In3Cu2Co2Sb3 in P3m1 by r2SCAN meta-GGA -> lattice constant a 4.158 Å, lattice constant c 12.89 Å, density 8.212 g/cm³, mean distance to the nearest neighbour 2.583 Å
SnV3S5Te3 in P3m1 by rev-vdW-DF2 -> volume 21.3 Å³ per atom
LaCoSi2 in Cmcm by PET-OMat-S (machine-learned potential) -> volume 18.0 Å³ per atom
Ru2BC3 in Fmm2 by GGA-PBEsol -> bulk modulus 290 GPa
LuMnAl in Imma by r2SCAN meta-GGA -> calculated band gap 0.00 eV
AgSnTlS3 in Cmcm by r2SCAN meta-GGA -> onset of strong absorption (10 per μm) 1.830 eV, reflectance at 589 nm 36.40 %, refractive index at 589 nm 3.936, extinction coefficient at 589 nm 0.624, refractive index at 193 nm 1.479, extinction coefficient at 193 nm 1.729
fcc titanium by DFT-LDA -> density of states within about 0.2 eV of the Fermi level 1.580 states/eV per atom, mean Fermi velocity 3.784 10⁵ m/s
TiFe4In in F-43m by HSE06 hybrid DFT (remark: doubtful: it includes the strain energy of another functional's geometry) -> energy of formation -0.07 eV per atom